With r2SCAN, we obtain for Y-site Gd ($\mathrm{Gd_{Y}}$) in YAl$_3$N$_4$ (yttrium aluminum nitride) (Cm) (ordered alloy) (remark: this charge state isn't settled) a nearest-neighbour Gd–N distance, charge state +1 of 2.13 Å and a Gd dopant offset from the lattice site at q = +1 of 0.14 Å.